compound	space group	case	theory	remark	result
Σ51 (117)[1-10] symmetric tilt grain boundary in diamond-cubic C	-	-	PBEsol	not checked against measurements; a lower structure may exist	σ_GB (grain boundary energy) 3.454 J m-2
thermal ALD of CoAl on Al/Co-terminated CoAl(110) from CoCp(CO)2, then Al(N(CH3)2)3, then H2	-	doses: 10 Pa for 2 s then 100 Pa for 10 s then 100 Pa for 10 s, with 5 s purges	a mean-field microkinetic model on rev-vdW-DF2 (worse than guessing on published processes)	this model missed its lab check; the model has no sink for the precursor's carbon, so any that stays limits growth; no growth of CoAl; that may be false, as this functional puts deposition too far uphill	net Al atom uptake per ALD cycle at 300 °C 0.00 atoms/nm²; net Co atom uptake per ALD cycle at 300 °C 0.00 atoms/nm²
water-induced Si–Ge bond scission in aqueous SiH(SiH₃)₂-GeH₃ (a molecular model of SiGe)	-	in neat water with 3 additional explicit waters, direct route without adduct formation	ωB97M-V/SMD//B3LYP-D4	this method missed its lab check	electronic energy of the pre-reaction complex with respect to the separated reactants -21.9 kJ/mol; electronic energy of the first transition state relative to the separated reactants (Si-O forms and Si-Ge breaks) 95.2 kJ/mol; electronic energy of the first intermediate relative to the separated reactants (with the bond broken and a new group on the center) 89.5 kJ/mol; electronic energy of TS2 (H transfer) relative to the separated reactants 88.8 kJ/mol; ΔE_el(separated reactants → IM2, bond broken and new group on the central atom) 70.6 kJ/mol; electronic energy of TS3 (2 H transfers) relative to the separated reactants 87.3 kJ/mol
the gas-phase reaction WCl5 + Si(NH2)4 → W(NH2)Cl4 + SiCl(NH2)3	-	second reactant: a molecular model of an amino group; surface modeled: silicon nitride	PW6B95-D3(BJ)//ωB97X-D3(BJ)	not checked against measurements; strong spin-orbit coupling is left out	heat of reaction ΔH at 298 K -62.8 kJ/mol
Rh	Fm-3m	cleavage along a (111) plane doped with Li at Rh sites, 4.0 Li atoms/nm² (1 per 4 primitive surface cells), charge-neutral supercell, cleaved between atomic layers 2.19 Å apart	r2SCAN	-	largest site magnetic moment with the two halves pulled rigidly apart by 2.2 Å 0.42 μ_B; largest magnetic moment on any atom after complete rigid separation 0.41 μ_B
Ru(PF3)2 adsorbed on Ru(0001)	-	-	rev-vdW-DF2	-	shortest adsorbate-surface Ru-Ru bond length 2.40 angstrom; shortest P-Ru distance (adsorbate P, surface Ru) 2.17 angstrom; Ru–P bond distance in the adsorbate 2.21 angstrom; max. F-P bond length (adsorbate) 1.66 angstrom; Ru–F bond distance in the adsorbate 2.37 angstrom
(3-aminopropyl)triethoxysilane adsorbed on amorphous Al2O3 with 7.2 OH per nm²	-	coverage 0.45 per nm², intact	r²SCAN+rVV10	one small patch, and a learned potential made the glass; the surface is metastable, as it has a lower form	shortest adsorbate–surface N–Al distance 2.01 angstrom; smallest H-acceptor separation among surface-donated O-H···O hydrogen bonds 1.94 angstrom; largest Δr(C–O) upon adsorption 0.024 angstrom; largest Δr(Si–O) upon adsorption 0.022 angstrom; largest Δr(C–N) upon adsorption 0.018 angstrom
Pca2₁ ZrO₂ with 3.12% Sr on cation sites, compensated by vacancies on 1.56% of O sites	-	film orientation (001), biaxial strain +1%, alloy model: one Zr₃₁SrO₆₃ SQS, domain state: single, tensor axes: 1 = long axis, 3 = P direction from the fluorite reference	LDA	not checked against measurements	C44 81 GPa; C55 79 GPa; C66 108 GPa
zinc-blende GaAs	F-43m	B on Ga's site next to interstitial H, charge +1	r2SCAN	such values missed their lab check, which had only other elements; one k-point can split like atoms by about 0.3 eV	ΔE_B(Ga 2p) w.r.t. perfect bulk (initial-state approx., 1 atom, 3.2 Å from defect center) 0.71 eV; initial-state Ga 2p BE shift vs. the perfect crystal (avg. of 2 atoms, 3.4 Å from defect center) 0.36 eV; initial-state Ga 2p BE shift vs. the perfect crystal (avg. of 2 atoms, 3.6 Å from defect center) 0.36 eV; ΔE_B(Ga 2p) w.r.t. perfect bulk (initial-state approx., 1 atom, 4.8 Å from defect center) 0.21 eV; ΔE_B(Ga 2p) w.r.t. perfect bulk (initial-state approx., 1 atom, 5.3 Å from defect center) 0.16 eV
gas-phase reaction Mo2F10 → 2 MoF5	-	-	rev-vdW-DF2//PBE0-D3(BJ)	not checked against measurements; a ground state's spin is unsure	298 K dissociation enthalpy 95.9 kJ/mol
t-Hf₀.₅Zr₀.₅O₂:La (P42/nmc) with 6.25% La on the cation sublattice and 1.56% charge-compensating V_O on the O sublattice	-	lattice-matched to the polar phase's (111) plane under -2% biaxial strain, own minimum-energy orientation, cation disorder from a single Hf₁₅Zr₁₅La₂O₆₃ SQS	HSE06 on r²SCAN+rVV10 geometries	not checked against measurements; the tetragonal cell is distorted, and is tetragonal only on average	theoretical E_gap (counting any defect levels) 5.66 eV
unmodified tungsten (110)	-	ordered monolayer of the carboxylic acid C13H26O2 (R-COOH → RCOO* + ½ H2, R = dodecyl), 4.04 molecules/nm², 2 per cell	optB88-vdW on rev-vdW-DF2 geometries	not checked against measurements; noisy by about 0.05 eV	φ (uncoated substrate) 5.07 eV
Si(001)-(2×1):Cl surface, apart from the reacting sites	-	reaction SiH4(g) → SiH3* + H* (dissociative adsorption) at the two atoms of one dimer (bare Si and bare Si), in-plane supercell area 2.36 nm²	transition-state theory on rev-vdW-DF2//r²SCAN+rVV10	r2SCAN+rVV10 missed its lab check on barriers	log10 of the rate in s⁻¹ per unoccupied site for gas-phase reactant at 1 Torr crossing the barrier at 400 °C 3.9; log10 of the rate in s⁻¹ per unoccupied site for gas-phase reactant at 1 Torr crossing the barrier at 600 °C 3.7; log10 of the rate in s⁻¹ per unoccupied site for gas-phase reactant at 1 Torr crossing the barrier at 800 °C 3.6; log10 of the rate in s⁻¹ per unoccupied site for gas-phase reactant at 1 Torr crossing the barrier at 1000 °C 3.5; common logarithm of the rate constant in s⁻¹ for the adsorbed reactant to cross the barrier at 400 °C 10.1; common logarithm of the rate constant in s⁻¹ for the adsorbed reactant to cross the barrier at 600 °C 10.6
gaseous Si(SiH3)	-	name: (silyl)silicon	ωB97M-V without VV10//ωB97X-D3(BJ)	not checked against measurements	average static electronic dipole polarizability 10.4 Å3
MgO	Fm-3m	O primary knock-on atom (PKA), 184-atom cell, T = 0 K, struck atom bound to 6 Mg atoms, initial momentum tilted about 3° from [110] and 44° from the direction of a bonding partner, O atom 3.0 Å forward along the recoil axis at a lateral offset of 0.2 Å	r²SCAN molecular dynamics	not checked against measurements	stored energy of the relaxed damage for a recoil energy of 20.6 eV 10.06 eV
α-cristobalite SiO₂(101) surface with 4.9 single silanol groups per nm²	-	band of the O-H stretch of OH bonded to Si (one mode per cell) at the reacting site after the step O-HfCl3* + NH3 → O-HfCl2(NH2)* + HCl (earlier: HfCl4 binds at O-H and loses Cl as HCl), 1.6 nm² per periodic cell	PBEsol	not checked against measurements; the product may have lower forms	I_IR per cell (E ⊥ surface) 1.3 km/mol
the gas-phase dissociative electron attachment e⁻ + SiMe2(vinyl) → SiMe(vinyl) + CH3⁻	-	-	B2GP-PLYP-D3(BJ)//ωB97X-D3(BJ)	not checked against measurements	thermochemical threshold E_th(0 K) 2.64 eV
B11 TiCu	-	relaxed using the r2SCAN functional	HSE06 + Boltzmann transport with a constant mean free path	the same calculation in r2SCAN missed its lab check; a component's sign depends on the scattering that is assumed	low-field ordinary Hall constant at 295 K for a field applied along the a direction (positive if hole-like) 0.251 ×10⁻¹⁰ m³/C; normal Hall coefficient at 295 K in a weak magnetic field parallel to c (negative for n-type conduction) 0.500 ×10⁻¹⁰ m³/C; ordinary ⟨R_H⟩ (295 K, B → 0, orientation average) 0.334 ×10⁻¹⁰ m³/C
gas-phase reaction Sn(nPr)Cl3 → SnCl3 + nPr	-	-	CCSD(T)//PBE0-D3(BJ)	-	reaction enthalpy for bond cleavage at 298 K 284.5 kJ/mol
interstitial O₂ in low-density a-InGaZnO₄ (5.24 g/cm³)	-	mean over near-void sites	HSE06	a learned potential made the glass; not checked against measurements, and a related check on crystals missed	effective electron correlation energy (U) -0.08 eV
bare W(110) versus amorphous Si3N4 with 4.3 NH2 and 4.3 NH per nm²	-	initial uptake of MoCl5 after the inhibitor 2,2,6,6-tetramethyl-3,5-heptanedione (enol) (100 Pa; a full layer wherever it stays), precursor at 10 Pa	transition-state theory on rev-vdW-DF2//r²SCAN+rVV10 (no better than guessing on published processes)	this method missed its lab check on sticking probabilities; first steps on ideal surfaces, not a film's selectivity; one patch of a glass that a learned potential made; the slab has a lower form; this approach missed its lab check on selectivity; uptake on Si3N4 may be too high; uptake on W(110) may be too high	log10 of the relative uptake rate on W(110) versus Si₃N₄ at 250 °C 0.0; log10 of the relative uptake rate on W(110) versus Si₃N₄ at 400 °C 0.5
TiTaN₂	I4₁/amd	vacancy-mediated Cu diffusion, ordered alloy, substitutional on the N site, paired with a N vacancy	RPBE on r²SCAN geometries	not checked against measurements; activation energies built on it missed their lab check	migration barrier E_m (∥ [010]) 2.37 eV; upper bound on the 3D migration barrier 2.58 eV; E_saddle,max (solute hops) − E_min (solute–vacancy pair) 1.85 eV
molybdenite (MoS₂)	P6₃/mmc	nearest-neighbor Hᵢ–F(S) pair, 2H polytype, at the measured lattice, charge 0, Cs symmetry, local vibrational mode: the highest of 3, mainly a stretch of Mo-H	PBEsol	-	harmonic frequency 1993 cm⁻¹
an adatom of Ni on free-standing monolayer 2H-MoTe2	-	-	r²SCAN+rVV10	the same atoms are lower as another defect; not checked against measurements	binding energy of the free neutral atom to the sheet (positive if bound) 2.94 eV